compound & system & functional & remark & result \\
\hline
unsupported (011) nanosheet comprising 8 cationic layers of orthorhombic Pca21-ZrO2 & polar axis along c, under +1.5% biaxial strain, 1 OH⁻ adsorbed on the positive surface and 1 H⁺ on the negative surface per 39 Å² cell & LDA on r²SCAN+rVV10 geometries & not checked against measurements; rough, as the bare film leaves this phase & energy change from the bare film (per pair of charges put on the faces, taking up H2O, negative if favorable) -1.087 eV \\
unsupported 2-cation-layer Hf0.5Zr0.5O2 (110) slab cleaved from the tetragonal P42/nmc phase & 3.6 x 3.6 x 5.2 Å reference cell for hkl, interleaved Hf and Zr planes, top and bottom surfaces each with 2 H2O adsorbed per 26 Å² cell & one-shot HSE06 on r²SCAN+rVV10 orbitals and geometries & the same calculation in r2SCAN+rVV10 missed its lab check; the bare film was held to its symmetry & energy change from the bare film (per H2O taken up, negative if favorable) -2.497 eV \\
a free-standing (011) film of 8 cation layers cut from polar orthorhombic (Pca21) HfO2 & polar axis c, 1×2 cell, with 1 × (O²⁻ added on the positive face and O²⁻ taken off on the negative face) per 74 Å² cell & PBEsol on r²SCAN+rVV10 geometries & not checked against measurements; rough, as the bare film leaves this phase & energy change from the bare film (per pair of charges put on the faces, negative if favorable) 2.279 eV \\